Calculated properties

Crystal	Space group	Case	Functional	Result
orthorhombic TiTaB3	#63	-	r2SCAN+SOC	density of states N(E) averaged over approximately EF ± 0.2 eV 0.152 states/eV per atom
rhombohedral TaNb2Co9(0001) slab	#166	18.5 Å thick film	r2SCAN	density of states N(E) averaged over approximately EF ± 0.2 eV 0.488 states/eV per atom; spin polarization around the Fermi energy -53.63 %; largest on-site spin moment 1.403 Bohr magnetons
rutile MoO2(110) slab	-	3.5 Å thick film	PBEsol	density of states N(E) averaged over approximately EF ± 0.2 eV 0.677 states/eV per atom
tetragonal LaNbPO	#129	-	MS0	density of states N(E) averaged over approximately EF ± 0.2 eV 0.464 states/eV per atom